Calculated properties

formula	space group	theory	result
ZnCoAl4O8	#216	r²SCAN+U and HSE06	elastic constant (C11) 300 GPa; elastic constant (C12) 169 GPa; elastic constant (C44) 144 GPa
low-temperature argyrodite Li6PS5I	-	r²SCAN	elastic constant (C46) -1.1 GPa
Mg2Ge2As3P	#5	r²SCAN	elastic constant (C44) 37.6 GPa; elastic constant (C55) 26.0 GPa; elastic constant (C66) 42.3 GPa; elastic constant (C15) -16.5 GPa; elastic constant (C25) 2.5 GPa; elastic constant (C35) 8.0 GPa
Ag2ScAlTe4	#82	r²SCAN+rVV10 and r²SCAN	elastic constant (C11) 54.5 GPa; elastic constant (C12) 41.7 GPa; elastic constant (C13) 43.2 GPa; elastic constant (C33) 59.3 GPa; elastic constant (C44) 12.0 GPa; elastic constant (C66) 14.8 GPa
TiRhSn	#8	r²SCAN	elastic constant (C11) 248 GPa; elastic constant (C12) 103 GPa; elastic constant (C13) 105 GPa; elastic constant (C22) 254 GPa; elastic constant (C23) 83.3 GPa; elastic constant (C33) 199 GPa
Ta4Ir5Sb5	#82	r²SCAN	elastic constant (C11) 254 GPa; elastic constant (C12) 128 GPa; elastic constant (C13) 136 GPa; elastic constant (C33) 257 GPa; elastic constant (C44) 80.7 GPa; elastic constant (C66) 68.1 GPa
GaSiAsS	P3m1	r²SCAN+rVV10 and r²SCAN	elastic constant (C11) 137 GPa; elastic constant (C12) 30.2 GPa; elastic constant (C13) 12.1 GPa; elastic constant (C33) 27.6 GPa; elastic constant (C44) 8.8 GPa; elastic constant (C14) -5.1 GPa
Ba3V2Se3S4	#173	r²SCAN+rVV10 and PBEsol+U	elastic constant (C11) 50.2 GPa; elastic constant (C12) 29.6 GPa; elastic constant (C13) 25.8 GPa; elastic constant (C33) 62.6 GPa; elastic constant (C44) 20.4 GPa
Na3Co(CO3)(PO4)	P21	r²SCAN+U and HSE06	elastic constant (C44) 3.0 GPa; elastic constant (C55) 40.9 GPa; elastic constant (C66) 28.7 GPa; elastic constant (C15) 7.2 GPa; elastic constant (C25) 4.0 GPa; elastic constant (C35) -0.3 GPa
SrZnO2	#33	r²SCAN	elastic constant (C11) 118 GPa; elastic constant (C12) 87.7 GPa; elastic constant (C13) 71.3 GPa; elastic constant (C22) 106 GPa; elastic constant (C23) 84.9 GPa; elastic constant (C33) 110 GPa
YSiF7	#4	r²SCAN	elastic constant (C11) 140 GPa; elastic constant (C12) 71.4 GPa; elastic constant (C13) 56.4 GPa; elastic constant (C22) 89.3 GPa; elastic constant (C23) 24.6 GPa; elastic constant (C33) 178 GPa
Cu2ZnZrS4	I-42m	r²SCAN	elastic constant (C11) 98.4 GPa; elastic constant (C12) 78.6 GPa; elastic constant (C13) 68.4 GPa; elastic constant (C33) 93.6 GPa; elastic constant (C44) 21.3 GPa; elastic constant (C66) 30.5 GPa
SrMg2Al2N4	Cm	r²SCAN	elastic constant (C11) 232 GPa; elastic constant (C12) 76.1 GPa; elastic constant (C13) 96.2 GPa; elastic constant (C22) 280 GPa; elastic constant (C23) 78.2 GPa; elastic constant (C33) 234 GPa
GaAlAsP	#160	r²SCAN	elastic constant (C11) 156 GPa; elastic constant (C12) 47.2 GPa; elastic constant (C13) 38.3 GPa; elastic constant (C33) 168 GPa; elastic constant (C44) 44.1 GPa; elastic constant (C14) -13.6 GPa
Nb2Si2O8(SO4)	#9	r²SCAN	elastic constant (C11) 196 GPa; elastic constant (C12) 92.3 GPa; elastic constant (C13) 61.9 GPa; elastic constant (C22) 189 GPa; elastic constant (C23) 58.6 GPa; elastic constant (C33) 57.4 GPa
TiMnPtAl	#216	r²SCAN	elastic constant (C11) 360 GPa; elastic constant (C12) 132 GPa; elastic constant (C44) 126 GPa